{"compound": "ordered MgSi₀.₂₅Ge₀.₇₅N₂", "space_group": "P1", "method": "HSE06", "remark": "doubtful: it includes the strain energy of another functional's geometry", "MgSiN₂–MgGeN₂ mixing energy (Pna21 endmembers as reference) [meV/atom]": 3.671}